Simulation summary

Formula & Space group & Case & Theory & Remark & Result \\
\hline
(10$\bar{1}$0)-oriented Al$_2$Nb$_3$Ru$_6$Ti surface & P$\bar{3}$m1, #164 & slab thickness = 11.3 Å & r²SCAN & doubtful: it includes the strain energy of another functional's geometry & surface formation energy 2.85 J m⁻² \\
FePTe$_3$ & C2/m, #12 & sheet, 1 ML & rev-vdW-DF2 & - & ionization potential (IP) 4.94 eV \\
Nb2CN & Imm2 & (100) surface, 4.5 Å film & r²SCAN & - & surface formation energy 2.92 J m⁻² \\
LaThRu6B4 & P6/mmm & - & GGA-PBEsol & - & C$_{33}$ 376.6 GPa; C$_{44}$ 92.97 GPa; largest normal-mode wavenumber at the simulation cell's Brillouin-zone center 697.1 1/cm; energy relative to the composition-weighted average of ThRu$_3$B$_2$ and LaRu$_3$B$_2$ in their P6/mmm forms -0.490 meV per atom; VRH Poisson's ratio 0.309; longitudinal sound velocity v$_l$ (polycrystalline) 5.968 km s⁻¹ \\
(100)-oriented monoclinic aluminium niobate surface & C2/m, #12 & slab thickness = 17.5 Å & HSE & - & calculated bandgap energy 4.74 eV \\
CuO$_2$Sn & P4mm, #99 & sheet, thickness of 2 layers & PBE+D3(BJ) & doubtful & energy of cleavage 0.42 J m⁻² \\
(11$\bar{2}$0)-oriented ordered CdS$_{0.5}$Te$_{0.5}$ surface & R3m, #160 & slab thickness = 6.7 Å & PBE0@PBE & - & calculated bandgap energy 2.91 eV \\
PdPtF6 & R-3 & (11-20) surface, 13.2 Å film & GGA-PBEsol & doubtful: it includes the strain energy of another functional's geometry & surface formation energy 0.53 J m⁻² \\